According to r2SCAN, VCrFe4Pt18 in No. 139 (remark: not the ground state) has a magnetic moment of 1.00 μB/atom.

According to r2SCAN, CsCr5Se8 in C2/m (at 1.5 GPa) has a magnetic moment of 1.07 μB/atom.

According to r2SCAN, Fe2Au6Ag in No. 12 has a magnetic moment of 0.79 μB/atom.

According to WC, paramelaconite (Cu4O3) has a magnetic moment of 0.10 μB/atom.

At the PBEsol+SOC level, Hf2SnV2Te10 in P-3m1 shows a magnetic moment of 0.18 μB/atom.

According to PBEsol, BaCaMn4As4 in No. 6 ((001) in-plane biaxial strain of +1%) has a magnetic moment of 0.01 μB/atom.

At the HSE06 level, MnCoNi14 in No. 38 (uniaxially strained by -2.4% along [010]) shows a magnetic moment of 1.08 μB/atom.

Experiment gives MnPd2Sb (Fm-3m) a saturation moment per atom of 1.1 μB (L2_1 Heusler). At the WC level, L21 MnPd2Sb shows a magnetic moment of 1.08 μB/atom.

At the vdW-DF-C09 level, MoMnF5 in No. 15 shows a magnetic moment of 0.29 μB/atom.

At the PBEsol level, Mn5Pt in No. 12 (remark: doubtful) shows a magnetic moment of 0.18 μB/atom.

According to PBEsol, Ti4CoCu8Al3 in No. 123 ((001) in-plane biaxial strain of -0.8%) (remark: doubtful) has a magnetic moment of 0.21 μB/atom.

According to PBEsol+SOC, Mg2CuAs2O8 in No. 2 has a magnetic moment of 0.08 μB/atom.

At the HSE06 level, ZrTiMoO6 in No. 8 shows a magnetic moment of 0.22 μB/atom.

At the PBEsol+SOC level, ThCr2Si2-type NpCo2Si2 shows a magnetic moment of 0.00 μB/atom.

At the HSE12s level, TiCo in No. 221 (uniaxially strained by -3.6% along [111]) (remark: doubtful) shows a magnetic moment of 0.44 μB/atom.

At the PBEsol level, NaMnSi2O6 in C2/c (spins alternating (001) planes) shows a magnetic moment of 0.00 μB/atom.